Calculated properties

At the ωB97M-V//ωB97X-D3(BJ) level, Rh(C2H4)(CO)⁻(g) → Rh(C2H4)⁻(g) + CO(g) (remark: not checked against measurements; unsure, as CCSD(T) disagrees; spin-contaminated) shows a 0 K dissociation energy of 2.61 eV. According to ωB97M-V//ωB97X-D3(BJ), the gas-phase dissociation GeH2(OH2)⁻ (in loosely held pieces) → GeH(OH2)⁻ (as loosely held pieces) + H (remark: not checked against measurements) has a 0 K dissociation energy of 2.89 eV. According to ωB97M-V//ωB97X-D3(BJ), the gas-phase dissociation Hf(MeCp)(NMe2)2⁺ → Hf(NMe2)2⁺ + MeCp (remark: not checked against measurements) has a 0 K dissociation energy of 4.84 eV. At the ωB97M-V//ωB97X-D3(BJ) level, the gas-phase dissociation Sc(OMe)3⁻ → Sc(OMe)2 + OCH3⁻ (remark: not checked against measurements) shows a 0 K dissociation energy of 3.56 eV. According to ωB97M-V//ωB97X-D3(BJ), the gas-phase dissociation Cu(NMe2)⁻ → Cu + NMe2⁻ (remark: not checked against measurements) has a 0 K dissociation energy of 2.19 eV. According to ωB97M-V//ωB97X-D3(BJ), the gas-phase dissociation Sn(iPr)(NMe2)⁻ → Sn(iPr) + NMe2⁻ (remark: not checked against measurements) has a 0 K dissociation energy of 2.79 eV. According to ωB97M-V//ωB97X-D3(BJ), O atom loss from gas-phase O3⁻ to give O2⁻ (parent molecule: ozone) (remark: not checked against measurements) has a 0 K dissociation energy of 2.69 eV. At the ωB97M-V//ωB97X-D3(BJ) level, the gas-phase dissociation Mo(cod)(CO)2⁺ → Mo(CO)2 + cod⁺ (cod: 1,5-cyclooctadiene) (remark: not checked against measurements; a ground state's spin is unsure) shows a 0 K dissociation energy of 5.19 eV. At the ωB97M-V//ωB97X-D3(BJ) level, the gas-phase dissociation Si(allyl)Cl3⁻ → Si(allyl)Cl2⁻ (rearranged) + Cl (remark: not checked against measurements) shows a 0 K dissociation energy of 2.73 eV. At the ωB97M-V//ωB97X-D3(BJ) level, the gas-phase dissociation SnMe2Et⁺ → SnMeEt⁺ + CH3 (remark: not checked against measurements) shows a 0 K dissociation energy of 2.95 eV. According to ωB97M-V//ωB97X-D3(BJ), the gas-phase dissociation InPhCl2⁻ → InPhCl⁻ + Cl (remark: not checked against measurements) has a 0 K dissociation energy of 3.30 eV. At the ωB97M-V//ωB97X-D3(BJ) level, the gas-phase dissociation MoCp(allyl)(CO)⁺ → MoCp(CO)⁺ + allyl (remark: not checked against measurements) shows a 0 K dissociation energy of 3.55 eV. At the ωB97M-V//ωB97X-D3(BJ) level, the gas-phase dissociation RhCp(CO)(NMe3)⁺ → RhCp(CO) + NMe3⁺ (remark: not checked against measurements; a ground state's spin is unsure) shows a 0 K dissociation energy of 3.13 eV. At the ωB97M-V//ωB97X-D3(BJ) level, SbO2Cl⁻(g) → SbOCl(g) + O⁻(g) (remark: not checked against measurements) shows a 0 K dissociation energy of 4.08 eV. According to ωB97M-V//ωB97X-D3(BJ), Br atom loss from gas-phase GeH3Br⁻ to give GeH3⁻ (remark: not checked against measurements) has a 0 K dissociation energy of 2.20 eV. According to ωB97M-V//ωB97X-D3(BJ), the gas-phase Br-loss channel [SF3Br]⁺ → [SF3]⁺ + Br (remark: not checked against measurements) has a 0 K dissociation energy of 0.39 eV. According to ωB97M-V//ωB97X-D3(BJ), CF3CH2I⁺ → CH2I⁺ + CF3 (gas phase) (parent molecule: 1,1,1-trifluoro-2-iodoethane) (remark: not checked against measurements) has a 0 K dissociation energy of 2.78 eV. According to ωB97M-V//ωB97X-D3(BJ), AlClI⁻(g) → AlCl(g) + I⁻(g) (remark: not checked against measurements) has a 0 K dissociation energy of 1.03 eV. According to ωB97M-V//ωB97X-D3(BJ), the gas-phase dissociation GaH(OMe)⁻ → GaH + OCH3⁻ (remark: not checked against measurements) has a 0 K dissociation energy of 2.29 eV. According to ωB97M-V//ωB97X-D3(BJ), the gas-phase dissociation SiH2Ph⁻ → SiHPh + H⁻ (remark: not checked against measurements) has a 0 K dissociation energy of 3.44 eV. At the ωB97M-V//ωB97X-D3(BJ) level, the CS + H⁺ dissociation channel of isolated HCS⁺ (remark: not checked against measurements) shows a 0 K dissociation energy of 8.02 eV. At the ωB97M-V//ωB97X-D3(BJ) level, the gas-phase dissociation SO2Br2⁺ → SO2Br⁺ (rearranged) + Br (remark: not checked against measurements) shows a 0 K dissociation energy of 0.36 eV. According to ωB97M-V//ωB97X-D3(BJ), the gas-phase dissociation FCO⁺ → CO + F⁺ (remark: not checked against measurements) has a 0 K dissociation energy of 9.59 eV. According to ωB97M-V//ωB97X-D3(BJ), the gas-phase dissociation GaH2(NMe3)⁺ → GaH2⁺ + NMe3 (remark: not checked against measurements) has a 0 K dissociation energy of 2.57 eV.